Simulation summary

Formula & Space group & Case & Method & Mean distance to the nearest neighbour [Å] & Distance between the film's outermost nuclei [Å] & Shortest distance between two atoms [Å] \\
\hline
BaSnNb$_2$O$_8$ & C2/m & (100) surface plane, 9.0 Å film & hybrid DFT (HSE06) & 1.885 & 8.223 & 1.719 \\